Calculated properties

Compound	Symmetry	Theory	Mean local plus induced spin moment per Fe atom [Bohr magnetons]
monoclinic FeLiO7P2	P21, #4	r2SCAN+U	5